MgZn3Se4 (P-43m) by r²SCAN+rVV10 => cell volume per atom 23 Å^3/atom
calcium uranate (R-3m, no. 166) by r²SCAN+rVV10 => cell volume per atom 13 Å^3/atom